Simulation summary

- Cu2Ta4O11 (C2/c), (10-1) surface: r2SCAN+U surface energy per unit area 1.04 J m⁻²
- monoclinic silver indium aluminum telluride Ag₂InAlTe₄ (Pc, No. 7), (010) surface plane: DFT-r2SCAN surface energy per unit area 0.26 J m⁻²
- tetragonal intermetallic ZrPd₂ (I4/mmm, No. 139), (001) surface plane: DFT-r2SCAN surface energy per unit area 1.71 J m⁻²
- rhombohedral potassium lithium lutetium oxide KLiLu₂O₄ (R3m, No. 160), (101̄7) surface plane: DFT-r2SCAN surface energy per unit area 0.81 J m⁻²
- orthorhombic intermetallic Cs₄GaAlBi₄ (Pnma, No. 62), (210) surface plane: DFT-r2SCAN surface energy per unit area 0.16 J m⁻²
- Nb2WO3 (P4/mmm), (001) surface: DFT-r2SCAN surface energy per unit area 1.71 J m⁻²
- orthorhombic cesium yttrium zinc telluride CsYZnTe₃ (Cmcm, No. 63), (041) surface plane: DFT-r2SCAN surface energy per unit area 0.30 J m⁻²
- tetragonal intermetallic Co₄PtGa₅ (P4/m, No. 83), (201) surface plane: DFT-r2SCAN surface energy per unit area 1.57 J m⁻²
- NiSn(BO3)2 (R-3), (01-12) surface: r2SCAN+U surface energy per unit area 1.17 J m⁻²
- tetragonal lithium beryllium indium telluride LiBe₂InTe₄ (I4̄, No. 82), (103) surface plane: r2SCAN+rVV10 surface energy per unit area 0.54 J m⁻²
- Cs4PrDy2BiS8 (C2/m), (11-1) surface: DFT-r2SCAN surface energy per unit area 0.32 J m⁻²
- hexagonal BGe₂Os₃Sc₃ (P6̄2m, No. 189), (112̄1) surface plane: DFT-r2SCAN surface energy per unit area 2.12 J m⁻²